SrTiN2 in R-3m; r2SCAN meta-GGA; V/N 12.7 Å3/atom
CsCu3O4 in #123; HSE06 hybrid DFT; calculated Eg 2.31 eV
Li2MnF6 in #204; r2SCAN meta-GGA (remark: the magnetic order is undecided); magnetic moment 0.33 Bohr magnetons per atom
BaSiN2 in Cmce; r2SCAN meta-GGA; bulk modulus 103 GPa